Task: estimate the PBE0-D3(BJ)//ωB97X-D3(BJ) result for the ionizing electron–AsO(OH)2 collision producing AsO(OH) + OH⁺ + 2e in the gas phase (remark: not checked against measurements).
Answer: 0 K thermochemical threshold energy 14.58 eV

Q: What does HSE06 + Boltzmann transport with a constant relaxation time give for SrAuSi3 in I4mm, no. 107 (r2SCAN-optimized geometry) (remark: the same calculation in r2SCAN missed its lab check on Hall coefficients for a constant mean free path; so anisotropic that a polycrystal's value can lie far from the mean)?
A: The ordinary RH at 295 K (H ∥ a, low-field limit, negative if electron-like) is 5.74 ×10⁻¹⁰ m³/C, the low-field ordinary Hall coefficient RH at 295 K for B ∥ c is 5.91 ×10⁻¹⁰ m³/C and the ordinary Hall coefficient R0 in the weak-field limit at 295 K, averaged over directions (negative for electron-like carriers) is 5.80 ×10⁻¹⁰ m³/C.

Task: estimate the ωB97M-V//r2SCAN+rVV10 result for the reaction OH* + Hhfac → hfac* + H2O (Hhfac = hexafluoroacetylacetone (enol)) on methylated a-SiO2 representing SiOCH, with surface densities of 2.8 nm⁻² for Si-CH3 and 1.4 nm⁻² for OH (1.45 nm² supercell) (remark: r2SCAN+rVV10 missed its lab check on barriers; one patch of a glass that a learned potential made; the slab may have a lower form).
Answer: activation barrier relative to the adsorbed state 1.05 eV and ETS relative to the separated reactants 0.17 eV

Task: estimate the PBE0-D3(BJ)/SMD//B3LYP-D4 result for the splitting of Si(OSiH3)2(OH)-OSiH3 (SiO2 model cluster) at the Si–O bond by H2O2 (its O–O bond remaining unbroken) under aqueous conditions (3 additional explicit water molecules, 1 M etchant, associative mechanism) (remark: this method missed its lab check).
Answer: Gibbs energy change ΔG for forming the prereaction complex from the separated reactants at 25 °C 21.5 kJ/mol, free energy of intermediate 1 (adduct) at 25 °C with respect to the separated reactants 73.3 kJ/mol, Gibbs free energy change from the isolated reactants to the second transition state (hydrogen transfer) at 25 °C 85.6 kJ/mol, free energy of intermediate 2 (an adduct) with respect to the isolated reactants at 25 °C 86.8 kJ/mol, relative Gibbs energy of TS3 (Si-O scission, 25 °C, separated reactants = 0) 91.5 kJ/mol and free energy of the product complex with respect to the isolated reactants at 25 °C 42.4 kJ/mol

Task: estimate the rev-vdW-DF2 result for Al(Me-amd)(C2H5)2 adsorbed on Al-terminated RuAl(100) (Me-amd: N,N'-dimethylacetamidinate).
Answer: d(Al–N) in the adsorbate 2.04 Å and longest C–N bond in the adsorbed species 1.47 Å

Task: estimate the a mean-field microkinetic model on optB88-vdW//rev-vdW-DF2 (worse than guessing on published processes) result for the thermal ALD process for WSi2 with WO2Cl2 as the first precursor and SiH2Cl2 as the second reactant on Si-terminated tetragonal WSi2(112) (doses: 10 Pa for 2 s then 100 Pa for 10 s, with 5 s purges) (remark: this model missed its lab check; some by-products' volatility is assumed; saturation is unsure, as dense layers rebuild the surface; no growth of WSi2, with solid SiO2 favoured; that may be false, as this functional puts deposition too far uphill).
Answer: net Si growth per cycle at 100 °C 0.00 atoms/nm², net W growth per cycle at 100 °C 0.00 atoms/nm², net Si growth per cycle at 200 °C 0.00 atoms/nm² and net W growth per cycle at 200 °C 0.00 atoms/nm²

Q: What does PBE0-D3(BJ) give for the gas-phase reaction Fe(C2H4)(CO)4 → Fe(C2H4)(CO)3 + CO?
A: The Fe-C bond length to the leaving ligand in the reactant is 1.793 Å, the summed Wiberg-Mayer bond order to the departing ligand is 0.76, the relaxed force constant of the breaking bond is 275 N/m, the q_Bader(LG), reactant (LG = leaving group) is -0.12 e and the electronic dissociation energy to frozen fragments is 245 kJ/mol.

Task: estimate the HSE06 on r2SCAN geometries result for an In atom (neighbours O at 2.18, 2.19, 2.20, 2.21, 2.24 and 2.27 Å; nearest metal Ga at 2.98 Å; 5.17 Å from the defect) at an O vacancy (charge +1; the missing O was bonded to 1 In and 2 Ga; nearest metals Ga at 1.8 Å, Ga at 2.3 Å, In at 3.3 Å, In at 3.3 Å and Ga at 3.5 Å) in non-crystalline In–Ga–Zn oxide with [In]:[Ga]:[Zn] = 1:2:1 (remark: a learned potential made the glass; this form is never the stable one in HSE06).
Answer: s-projected atomic spin population (PAW sphere) 0.001 electrons, p spin population ρp inside the atom's PAW sphere 0.001 electrons and d-orbital spin population in the atom's PAW sphere 0.000 electrons